r2SCAN meta-GGA predicts that rhombohedral Y3C [R-3m, #166] (at 0.5 GPa) has a calculated VBM–CBM gap of 0.0 eV. SCAN+rVV10 gives L12 FePt3 [Pm-3m] (+0.8% biaxial strain in the (001) plane) (remark: not the ground state) a calculated VBM–CBM gap of 0.0 eV. HISS gives orthorhombic Mg14Si5O24 [Pbam, #55] (+2% biaxial strain in the (001) plane, other dimensions held) a calculated VBM–CBM gap of 7.5 eV. mBJ predicts that monoclinic TaAs2 [C2/m, #12] (+3% uniaxial strain along [010], other dimensions held) has a calculated VBM–CBM gap of 0.0 eV. optB88-vdW predicts that Ge3S5Te [P3m1] (on the lattice of Hf3S5Te) has a calculated VBM–CBM gap of 0.0 eV. r²SCAN+D3(BJ)-ATM+SOC gives tetragonal BiIn4S3 [I4/mmm, #139] (at 3 GPa) a calculated VBM–CBM gap of 0.0 eV. PBEsol+DMFT gives hexagonal Al2VTi3N2 [P-6m2, #187] a calculated VBM–CBM gap of 0.0 eV. DFT (PBEsol) gives SnB2MoO6 [R-3] a calculated VBM–CBM gap of 0.0 eV. HSE06 hybrid DFT predicts that a sheet of Sn2HfSe6 has a calculated VBM–CBM gap of 1.0 eV. optB88-vdW predicts that cubic PtRu [Pm-3m, #221] (on the lattice of RuAl) has a calculated VBM–CBM gap of 0.0 eV. AM05 predicts that ScZn3AlO6 [R3m] has a calculated VBM–CBM gap of 2.3 eV. optB88-vdW predicts that monoclinic Fe2YLaCGe2 [Cm, #8] (+1% uniaxial strain along [100]) has a calculated VBM–CBM gap of 0.0 eV.